DFT results

[r2SCAN meta-GGA] Pb8NiSi6O21 [R-3c]: atomic volume = 14.6 Å^3/atom
[r2SCAN meta-GGA] TiCoB [Pnma]: crystal density = 6.37 g/cm^3, signed distance to the hull of all other phases (positive above) = 77 meV atom⁻¹, cohesive energy per atom = 5.82 eV atom⁻¹, DOS at EF = 0.54 per eV per atom